Computed values

When Hg substituting for Cd in zinc-blende CdTe (F-43m) (1 in 16) is calculated with PBEsol+D3 (remark: doubtful: it includes the strain energy of another functional's geometry), the substitutional energy is 0.49 eV.

When an In-for-Zn substitution in Cu2 Se4 Si1 Zn1 (#82) (1 out of 4) is calculated with r2SCAN+D3(BJ)-ATM, the substitutional energy is 1.71 eV.

We ran optB88-vdW on a Sn-for-Zn substitution in Li₃Zn intermetallic (#225) (1 out of 8) and found that its substitutional energy is -1.26 eV.

We ran vdW-DF2 on Mg substituting for Al (site 2 of 4) in Al7P3As4 (C2) (1 in 14) (remark: doubtful: it includes the strain energy of another functional's geometry) and found that its substitutional energy is 1.07 eV.

When Sb substituting for Mo (site 1 of 2) in NbWMo2S8 (Pmm2) (1 in 4) is calculated with MACE-MPA-0 (machine-learned potential) (remark: doubtful: it includes the strain energy of another functional's geometry), the substitutional energy is 4.34 eV.

When a Ge-for-Al substitution (site 1 of 5) in Al5 Ga1 N3 P3 (#8) (1 out of 15) is calculated with SCAN (remark: doubtful: it includes the strain energy of another functional's geometry), the substitutional energy is 3.55 eV.

We ran r2SCAN+rVV10 on a Sb-for-Sn substitution in tin sulfide SnS₂ (#141) (1 out of 8) (remark: doubtful: it includes the strain energy of another functional's geometry) and found that its substitutional energy is 1.19 eV.

We ran DFT (r2SCAN) on a Zr-for-vanadium substitution in Ge1 Hf2 Si1 V2 (#99) (1 out of 8) (remark: doubtful: it includes the strain energy of another functional's geometry) and found that its substitutional energy is 0.61 eV.